SiAsS, 2D sheet
functional: DFT-PBEsol
ionization potential (IP): 5.7 eV

Sc4TeS3Se [P-1]
functional: MACE-MPA-0 (machine-learned potential)
bulk elastic modulus: 59 GPa

tetragonal ordered LiBr0.5I0.5 [No. 122], (110)-oriented surface, 6.4 Å thick film
functional: DFT-HSE06
surface energy γ: 0.1 J/m²

Ba3O2 [I41md]
functional: optB88-vdW
density of states within about 0.2 eV of the Fermi energy: 0.495 states/eV per atom

orthorhombic Ni5GeAs2 [No. 71], (001)-oriented surface, 5.6 Å thick film
functional: DFT-HSE06
density of states within about 0.2 eV of the Fermi energy: 0.603 states/eV per atom

tetragonal CaNbRh2 [No. 123], (110)-oriented surface, 11.1 Å thick film
functional: rev-vdW-DF2
WF: 3.7 eV

orthorhombic CaV2O5 [No. 59], In atom occupying a Ca lattice site (In_{Ca}), site fraction 1/4
functional: DFT-PBEsol
a-axis lattice constant: 3.599 angstrom
lattice constant b: 11.25 angstrom
c-axis length: 4.904 angstrom
average of the 8 shortest interatomic distances from the doping site: 2.639 angstrom
volume change per atom: 1.470 %

triclinic PdPt3Te7Se [No. 1]
functional: MACE-MPA-0 (machine-learned potential)
volume: 24 Å³/atom

MnFe2Ge, (110) slab, approx. thickness 8 Å, Co instead of the outermost Fe
functional: DFT-HSE06
density of states within about 0.2 eV of the Fermi energy: 0.238 states/eV per atom
electron spin polarization in an energy window around EF: 5.79 %
largest atomic spin magnetic moment: 4.045 μB

monoclinic Mo2ReS4Se2 [No. 8]
functional: r2SCAN+D3(BJ)
volume: 19 Å³/atom

monoclinic RhPd3Ge4 [No. 6]
functional: rev-vdW-DF2
density of states within about 0.4 eV of the Fermi energy: 0.292 states/eV per atom

rhombohedral Nb3Mo3CoAl [No. 146], Pd atom occupying a Co lattice site (Pd_{Co}), site fraction 1/4
functional: DFT-HSE06
remark: doubtful: it includes the strain energy of another functional's geometry
substitution energy E_sub: -0.4 eV